| Compound | Case | Functional | Remark | Result |
|---|---|---|---|---|
| Ag3In/6H-SiC(0001) contact | - | r2SCAN with HSE06 band edges | this method failed its lab check | φBn 1.13 eV; φBp 1.78 eV |
| Mg in place of Ge or Si at the interface of Si0.5Ge0.5 on Si(110) | 1.19×10¹⁴ per cm² | DFT-r2SCAN | another sort of site lies lower; the alloy is an ordered stand-in | energy change on moving the impurity from the main interface site to the Si site in the first atomic layer of Si0.5Ge0.5 0.18 eV; relative energy (Si site in the 2nd atomic layer of Si0.5Ge0.5 vs. main interface site) 0.00 eV; relative energy (Ge site in the 2nd atomic layer of Si0.5Ge0.5 vs. main interface site) 0.02 eV; ΔE (substituting for Ge in bulk Si0.5Ge0.5, relative to the main interface site) -0.03 eV; ΔE (substituting for Si in bulk Si0.5Ge0.5, relative to the main interface site) -0.02 eV |